orthorhombic NiScAlS4 in Pnma by r2SCAN+rVV10 => D_calc 3.24 g/cm3, energy relative to the most stable decomposition products 45 meV per atom, cohesion energy 4.94 eV/atom
orthorhombic FeCrTe5 in Cmcm by r2SCAN+rVV10 => E_form 0.06 eV/atom
rhombohedral NbMn6Os3 in R32 by r2SCAN => min(E_non-FM) − EFM -185 meV per magnetic atom
YTiRuO6 in P-31c by HSE06 => calculated minimum direct band gap 2.62 eV
monoclinic Y2IrGe2 in C2/m by r2SCAN => magnetic moment per atom 0.00 μB/atom
Fe2W2O9 in Cmc21 by r2SCAN+U => E_form -1.94 eV/atom
monoclinic BaYCuO3 in P2_1/c by r2SCAN => E_form -2.64 eV/atom
orthorhombic BaInNb2N5 in Cmcm by r2SCAN => V/N 13.5 Å³/atom
WZn3As4 in P-43m by r2SCAN+rVV10 => calculated VBM–CBM gap 1.02 eV
tetragonal TiFeAl2 in I4/mmm, (211)-oriented surface by r2SCAN (remark: perhaps lowered by a distortion) => surface formation energy 1.65 J/m²
hexagonal BiZn2FeO5 in P6_3/mmc by r2SCAN+U => E_form -1.50 eV/atom
trigonal Sr2S in P-3m1, spin polarization neglected by r2SCAN => D_calc 3.08 g/cm3, cohesion energy 3.78 eV/atom, DOS(EF) 0.574 per eV per atom
orthorhombic Ho2Rh3Ge5 in Ibam, (101)-oriented surface by r2SCAN => surface formation energy 1.08 J/m²
orthorhombic BaCaAu2As2 in Pnnm, (201)-oriented surface by r2SCAN+rVV10 => surface formation energy 0.76 J/m²
tetragonal ordered LaSb0.8P0.2 in I4/m by r2SCAN+rVV10 => E_form -1.55 eV/atom
orthorhombic CrRu2 in Cmcm by r2SCAN => maximum local magnetic moment 2.19 Bohr magnetons, Js 0.00 T, abs(P(EF)) 0.00 %, min(E_non-FM) − EFM -81 meV per magnetic atom